compound; symmetry; theory; mean atomic volume [Å³ per atom]
Al2MgSr8; Immm; r²SCAN; 40.9